Computed values

Formula, Space group, System, Functional, Remark, Result, measured
spinel Mg2SiO4, -, "Be substitutional on Si, substitution level 1/4", hybrid DFT (HSE06), -, calculated largest energy gap near the Fermi level 5.810 eV; calculated E_LUMO − E_HOMO 0.000 eV; net μ_spin per cell 2 μ_B; max. atomic spin moment ms 0.393 μ_B, "undoped Mg2SiO4 (forsterite, Pnma): band gap = 7.8 eV"
intermetallic CaHfPd6, "P4/mmm, #123", "Ba substitutional on Ca, substitution level 1/4", r²SCAN+SOC, doubtful: it includes the strain energy of another functional's geometry, substitution energy 1.00 eV, -
Hf3ZnO (hafnium zinc oxide), "Cmcm, #63", "(110) face, 9.6 Å slab", MACE-MPA-0 (machine-learned potential), -, surface formation energy 1.85 J/m², -
FeNi6Ge (iron nickel germanide), "P4/mmm, #123", "neutral Ni antisite on the Ge site, relative to the pure elements, supercell of 32 atoms", vdW-DF2, doubtful: it includes the strain energy of another functional's geometry, defect formation energy -0.06 eV, -
BaSrCa4O6 (barium strontium calcium oxide), "C2/m, #12", -, DFT (r2SCAN), -, heat of formation -3.07 eV atom⁻¹, -
MoSTe, "P-6m2, #187", "Bi substitutional on Te, substitution level 1/8", HSE06+D3(BJ), -, calculated E_LUMO − E_HOMO 0.000 eV, -
MgCd4S2Se3, Cm, "neutral S vacancy (next to 4 Cd), 30-atom cell, from the pure elements", rSCAN, doubtful: it includes the strain energy of another functional's geometry, defect formation energy 3.07 eV, -
Fe5Ge3 (iron germanide), "C2/c, #15", "Co substitutional on Fe (site 1 of 3), substitution level 1/20", DFT (PBEsol), -, substitution energy -0.14 eV, -
BaTa2O6, P-31m, "(11-20) surface, 10.7 Å film", BLYP, doubtful: it includes the strain energy of another functional's geometry, surface formation energy 0.69 J/m², -
FeBi2HfO6 (iron bismuth hafnium oxide), "P21/c, #14", -, PBEsol+DMFT, -, largest local d moment surviving at long times in the paramagnet 3.854 μ_B; largest instantaneous d-shell magnetic moment 3.876 μ_B, -
K2MgSnTe4 (potassium magnesium tin telluride), "I-42m, #121", -, DFT-LDA, -, heat of formation -0.75 eV atom⁻¹, -
IrPtSi, F-43m, "Bi substituting for Si, 1 in 8", r²SCAN+SOC, -, substitution energy 4.79 eV, -
SrNi2Si2 (strontium nickel silicide), "I4/mmm, #139", -, MACE-MPA-0 (machine-learned potential), -, heat of formation -0.56 eV atom⁻¹, -
HgCd2SSe2, "P3m1, #156", -, DFT (PBEsol), -, modulus of rigidity (Hill average) 15.31 GPa; VRH Young's modulus 41.99 GPa; stiffness matrix element C11 79.78 GPa; stiffness matrix element C12 43.89 GPa; stiffness matrix element C13 39.12 GPa; stiffness matrix element C33 85.58 GPa, -
VWS3Se, "Imm2, #44", "neutral Se antisite on the W site, cell size N_atoms = 24", r²SCAN+D3(BJ), -, average outward movement of the atoms coordinating the defect site 0.082 Å; maximum atomic displacement in the host lattice 0.126 Å, -
Hf2Zr2MoC5 (hafnium zirconium molybdenum carbide), "R3m, #160", "neutral Hf vacancy (site 1 of 2), cell size N_atoms = 30", HSE12, "doubtful: the cells may differ in a second way, such as a distortion that only some of them made, so their differences needn't come from the stated change", DOS near EF (about ±0.4 eV) 0.275 states/eV per atom, -
Zn3Se2Te, Cc, "(010) surface, 6.1 Å film", hybrid DFT (HSE06), -, avg. NN distance rNN 2.448 Å; vertical distance between the film's topmost and bottommost nuclei 4.685 Å; shortest nearest-neighbor distance 2.397 Å, -
Co4TaNbTi2Si4, "Pmm2, #25", -, HISS, doubtful: it includes the strain energy of another functional's geometry, ΔE_mix vs. Pmm2 Ti3TaCo4Si4 and Pmm2 Nb3TaCo4Si4 103.1 meV atom⁻¹, -
SnAsSe3, "R3m, #160", "2D sheet, 2-layer stack", DFT (r2SCAN), -, DOS near EF (about ±0.2 eV) 0.489 states/eV per atom, -
intermetallic TaPt(110) surface, "P4/nmm, #129", 11.8 Å slab, hybrid DFT (HSE06), -, electron work function 4.81 eV, -
CaFe4Al8, I4/mmm, "neutral Fe vacancy, 26-atom cell, from the pure elements", hybrid DFT (HSE06), doubtful: it includes the strain energy of another functional's geometry, defect formation energy 1.68 eV, -
Ca4PtBiO (calcium platinum bismuth oxide), "I4mm, #107", "neutral Ca antisite on the Bi site, relative to the pure elements, supercell of 35 atoms", MACE-MPA-0 (machine-learned potential), -, defect formation energy 3.58 eV, -
TiPtTe4 (titanium platinum telluride), "P-3m1, #164", "Sb substitutional on Te (next to 3 Ti), substitution level 1/16", BEEF-vdW, -, substitution energy 0.85 eV, -
CaPtF6, R-3, "Al substituting for Pt, 1 in 4", hybrid DFT (HSE06), -, calculated largest energy gap near the Fermi level 4.332 eV; calculated E_LUMO − E_HOMO 0.000 eV; net μ_spin per cell 0.992 μ_B; max. atomic spin moment ms 0.174 μ_B, -
intermetallic MgPt3(111) surface, "Pm-3m, #221", 11.3 Å slab, DFT (PBEsol), -, surface formation energy 1.74 J/m², -
Mg2Cd2HgS5 (magnesium cadmium mercury sulfide), "Cm, #8", -, DFT (r2SCAN), -, cell volume per atom 24.4 Å³ per atom, -
6R-TaSe2, -, "Bi substitutional on Se (site 1 of 4), substitution level 1/16", rev-vdW-DF2, "doubtful: the cells may differ in a second way, such as a distortion that only some of them made, so their differences needn't come from the stated change", DOS near EF (about ±0.4 eV) 0.551 states/eV per atom, -
intermetallic SrAgZn2In, "C2, #5", "Au substitutional on Ag, substitution level 1/5", DFT (PBEsol), -, substitution energy -0.78 eV, -
MnNi5, P-62m, "(10-10) surface, 14.8 Å film", optB88-vdW, -, DOS near EF (about ±0.2 eV) 1.455 states/eV per atom; spin polarization near the Fermi level -52.56 %; max. atomic spin moment ms 3.117 μ_B, -
MnRhTe (manganese rhodium telluride), -, "thin film exposing the (110) face, slab thickness of about 11 Å, indexed in the ordered cell, Mn atoms nearest the surface replaced with Fe", DFT (PBEsol), -, electron work function 4.48 eV, -
Ni7Al3, C2/m, -, TM, -, DOS near EF (about ±0.4 eV) 0.779 states/eV per atom, -
Hf3Si (hafnium silicide), "Pm-3n, #223", "Zr substitutional on Hf, substitution level 1/24", MACE-MPA-0 (machine-learned potential), -, substitution energy -0.08 eV, -